First-principles data

Within r²SCAN, the trigonal Al₆Cu₃Mn(112̄0) surface (space group #156) (8.2 Å thick) is found to have a vacuum work function of 4.54 eV. the NbO-type tungsten mononitride(110) surface (6.7 Å thick) was studied in r²SCAN, where its vacuum work function equals 3.54 eV. Measurements on WN (phase not stated) find a work function of 5 eV (capacitor top electrode material). Within PBEsol, a film with its surfaces parallel to the (001) planes of Au₅Cu₄ (~7 Å thick, outermost Au replaced by Zn) is found to have a vacuum work function of 4.22 eV. Within PBEsol, the trigonal Ir₂Mg₆Rh(101̄0) surface (space group #164) (7.8 Å thick) is found to have a vacuum work function of 3.82 eV. Within r²SCAN, a film with its surfaces parallel to the (110) planes of Ga₂Pd₂PtRh (~7 Å thick, indexed on the ordered crystal's axes, outermost Ga replaced by Al) is found to have a vacuum work function of 4.65 eV. Within r2SCAN+SOC, the trigonal CMoV(112̄0) surface (space group #156) (7.4 Å thick) is found to have a vacuum work function of 3.88 eV. Within HSE06, the (100) surface of TaNi4Ga (space group C2/m) (8.5 Å film) is found to have a vacuum work function of 4.69 eV. The (10-10) surface of Sc6PdSi2 (space group P-62m) (18.9 Å film) was studied in PBEsol, where its vacuum work function equals 2.98 eV. the tetragonal Ir₂La₂P₃Pt₂(100) surface (space group #119) (4.1 Å thick) was studied in HISS, where its vacuum work function equals 4.23 eV. The (11-20) surface of Pt2PdNi4 (space group R3m) (4.0 Å film) was studied in PBEsol, where its vacuum work function equals 4.94 eV. the tetragonal CoP₂U(100) surface (space group #129) (5.5 Å thick) was studied in LDA, where its vacuum work function equals 3.94 eV. Within r²SCAN, the monoclinic Ag₂W₅(100) surface (space group #12) (9.2 Å thick) is found to have a vacuum work function of 4.40 eV. the tetragonal Pt₇Si₂Zr(100) surface (space group #139) (4.0 Å thick) was studied in r2SCAN+rVV10, where its vacuum work function equals 5.06 eV. Within PBEsol, the monoclinic Al₃Sr₂Zn(010) surface (space group #8) (11.7 Å thick) is found to have a vacuum work function of 3.34 eV. Within r²SCAN, the hexagonal Al₆Ge₂Rh(101̄0) surface (space group #189) (5.8 Å thick) is found to have a vacuum work function of 4.08 eV. A film with its surfaces parallel to the (001) planes of AsMgPd₂ (~8 Å thick, indexed on the ordered crystal's axes, outermost Mg replaced by Zn) was studied in HSE06, where its vacuum work function equals 4.95 eV. Within HLE16, the stannite-type CuInS₄Zn₂(100) surface (5.4 Å thick) is found to have a vacuum work function of 6.91 eV. A (001) film of Se (about 11 Å thick, with Te for the outermost Se) was studied in rev-vdW-DF2 (remark: doubtful: the cells may differ in a second way, such as a distortion that only some of them made, so their differences needn't come from the stated change), where its vacuum work function equals 5.24 eV. Within r²SCAN, the (110) surface of HfCrRuAl (space group F-43m) (6.6 Å film) is found to have a vacuum work function of 4.36 eV. the monoclinic Nb₆Ti₂Zr(010) surface (space group #12) (9.2 Å thick) was studied in r2SCAN+SOC, where its vacuum work function equals 4.40 eV. The (001) surface of AuSn4Sb (space group C2/c) (11.8 Å film) was studied in HISS, where its vacuum work function equals 4.30 eV. the hexagonal AsRhSr(112̄0) surface (space group #194) (6.2 Å thick) was studied in PBEsol, where its vacuum work function equals 3.23 eV. Within r²SCAN, the rhombohedral Pd₄W(101̄1) surface (space group #166) (7.1 Å thick) is found to have a vacuum work function of 4.81 eV. Within HSE06, the tetragonal P₄SY₅(110) surface (space group #87) (12.5 Å thick) is found to have a vacuum work function of 3.24 eV. Within rev-vdW-DF2, the (001) surface of La2PdAl2 (space group C2/m) (9.2 Å film) (remark: doubtful: the cells may differ in a second way, such as a distortion that only some of them made, so their differences needn't come from the stated change) is found to have a vacuum work function of 2.97 eV. the triclinic Ag₅In₂Sn₂(010) surface (space group #2) (10.2 Å thick) was studied in r²SCAN, where its vacuum work function equals 4.05 eV. A film with its surfaces parallel to the (0001) planes of Rh₂Sc₃ (~11 Å thick, outermost Sc replaced by Hf) was studied in MS1, where its vacuum work function equals 2.87 eV. The (010) surface of CaYRhGa (space group Amm2) (6.0 Å film) was studied in PBEsol, where its vacuum work function equals 3.42 eV. the tetragonal AgAl₈(001) surface (space group #139) (8.0 Å thick) was studied in PBEsol, where its vacuum work function equals 4.45 eV. Within r2SCAN+rVV10, a (100)-oriented surface of orthorhombic NaNiO₂ (sodium nickelate) (space group #59) (11.2 Å thick) is found to have a vacuum work function of 4.24 eV. the hexagonal C₂GaSeTi₄(112̄0) surface (space group #187) (4.7 Å thick) was studied in r2SCAN+D3(BJ)-ATM, where its vacuum work function equals 3.87 eV. Within HISS+SOC, the tetragonal AsF₂OSbSr₂Ti₂(100) surface (space group #107) (6.1 Å thick) (remark: doubtful: this k-mesh is coarse for a metal) is found to have a vacuum work function of 2.99 eV.